{"formula": "GaLuO3", "sg": "Imm2", "xc": "MACE-MPA-0 (machine-learned potential)", "remark": "without LO-TO splitting", "top optical phonon [cm-1]": 723}
{"formula": "KNaCr2Se4 (potassium sodium chromium selenide)", "sg": "C2/m", "case": "spins alternating (001) planes", "xc": "optB86b-vdW+U", "net moment [μB/atom]": 0.0}
{"formula": "Ti2Si3C5", "sg": "P3m1", "case": "-1% uniaxial strain along [0001]", "xc": "GGA-PBEsol", "remark": "doubtful", "mean electronic relative permittivity": 11.69, "long-wavelength refractive index (mean over directions)": 3.420}
{"formula": "SiGe9", "sg": "Imm2", "case": "-1.5% biaxial strain in the (100) plane", "xc": "GGA-PBEsol", "longest distance from Si to its first shell of neighbours [Å]": 2.415, "strain normal to the (100) plane [%]": 0.773}
{"formula": "MgZnPI", "sg": "P3m1", "case": "-0.8% biaxial strain in the (0001) plane", "xc": "GGA-PBEsol", "volume [Å³/atom]": 27}
{"formula": "GeSSe", "case": "sheet, -1.2% uniaxial strain in its plane, at right angles to a shortest lattice vector", "xc": "GGA-PBE", "mean distance to the nearest neighbour [Å]": 2.476, "height between the outermost atoms [Å]": 2.920, "shortest distance from Se to its first shell of neighbours [Å]": 2.548, "longest distance from Se to its first shell of neighbours [Å]": 2.557, "transverse strain in the plane [%]": 0.522}
{"formula": "PtNi3GeSi3", "sg": "Pm", "case": "+4.5% biaxial strain in the (010) plane", "xc": "GGA-PBEsol", "lattice constant a [Å]": 5.504, "lattice constant b [Å]": 3.196, "lattice constant c [Å]": 5.989, "density [g/cm³]": 8.323, "mean distance to the nearest neighbour [Å]": 2.341, "shortest distance from Ge to its first shell of neighbours [Å]": 2.328}
{"formula": "Ga4HfO8 (gallium hafnium oxide)", "sg": "C2/m", "xc": "GGA-PBEsol", "remark": "doubtful", "hole mass (harmonic mean over directions) [m_e]": 3.402}
{"formula": "Co3Sn3Si", "sg": "Cm", "xc": "r²SCAN", "shortest distance from Co to its first shell of neighbours [Å]": 2.266, "longest distance from Co to its first shell of neighbours [Å]": 2.999}
{"formula": "Fe2GaAl intermetallic", "sg": "P4/mmm", "xc": "GGA-PBE", "bulk modulus [GPa]": 177}
{"formula": "AuCuGa4 intermetallic", "sg": "Pmn21", "xc": "PET-OMat-S (machine-learned potential)", "energy of formation [eV/atom]": -0.1}
{"formula": "InAlO3", "sg": "P63/mmc", "xc": "GW (G₀W₀@PBEsol)", "calculated band gap [eV]": 4.1}
{"formula": "In8Te2Se3S3", "sg": "P3m1", "xc": "r2SCAN+rVV10", "mean electron mass [m_e]": 0.12}
{"formula": "Al8P2As3Sb3", "sg": "P3m1", "xc": "MACE-MPA-0 (machine-learned potential)", "energy of formation [eV/atom]": -0.3}
{"formula": "RuNiAl2 intermetallic", "sg": "Fm-3m", "xc": "GGA-PBEsol", "volume [Å³/atom]": 12}
{"formula": "Hf2Zr3O10 (hafnium zirconium oxide)", "sg": "I4/mmm", "xc": "GGA-PBE", "remark": "doubtful", "hole mass (harmonic mean over directions) [m_e]": 0.743}
{"formula": "body-centered cubic Ni", "measured": "Ni (bcc, Im-3m): saturation moment per atom 0.52 μB (film, grown on GaAs(100), thickness up to 3.5 nm)", "xc": "GGA-PBEsol", "net moment [μB/atom]": 0.5}
{"formula": "SnZnSSe", "sg": "P-6m2", "xc": "rev-vdW-DF2", "hole mass (harmonic mean over directions) [m_e]": 0.873}
{"formula": "Ti5VO10 (titanium vanadium oxide)", "sg": "Amm2", "xc": "LDA", "net moment [μB/atom]": 0.1}
{"formula": "Li4Mg2PbSn intermetallic", "sg": "R-3m", "case": "+3% uniaxial strain along [0001], other dimensions held", "xc": "GGA-PBEsol", "density of states within about 0.2 eV of the Fermi level [states/eV per atom]": 0.241}
{"formula": "PdPt3Ge4", "sg": "Pm", "xc": "r²SCAN", "density of states within about 0.2 eV of the Fermi level [states/eV per atom]": 0.255}
{"formula": "CdHgSeTe", "sg": "Pmm2", "xc": "PET-OMat-S (machine-learned potential)", "shear modulus (Hill average) [GPa]": 13.52, "Young's modulus (Hill average) [GPa]": 36.24, "Poisson's ratio (Hill average)": 0.340, "longitudinal speed of sound in a polycrystal [km/s]": 2.941, "transverse speed of sound in a polycrystal [km/s]": 1.448, "elastic Debye temperature [K]": 150.2}
{"formula": "CuAu-ordered InGaSb2", "xc": "r2SCAN+D3(BJ)", "volume [Å³/atom]": 31}
{"formula": "Cs2AgCrCl6 (cesium silver chromium chloride)", "sg": "P-3m1", "xc": "GGA-PBE", "calculated band gap [eV]": 1.6}